Computed values

PBEsol gives NaAgLiRhH6 (F-43m) (remark: doubtful: the cell and its end members may not have kept one structure) an E_mix (ref. Na2LiRhH6 and Ag2LiRhH6, both Fm-3m) of -8.596 meV atom⁻¹.